Computed values

Sr2NI(0001) on top of LaNbO4(22-1) was studied in r²SCAN+rVV10 with HSE06 band edges, where its valence offset (film less substrate) equals 1.24 eV and its conduction offset (film less substrate) equals -1.22 eV.